DFT results

Si dangling-bond centre with three Si neighbours near the interface of SiO2 and Si0.75Ge0.25(001) strained to Si, 0.8 Å into the Si0.75Ge0.25 from interface 2, total charge 0, reaction: Si-F → bare Si + F in a nearby bond by HSE06 + transition-state theory with a kT/h prefactor (remark: one path at one site in one model; the bonds that change differ from those named; the products have a lower arrangement; not checked against measurements) → log₁₀ k₋ (k₋ in s⁻¹) at 125 °C 10.5, log₁₀ k₋ (k₋ in s⁻¹) at 400 °C 11.7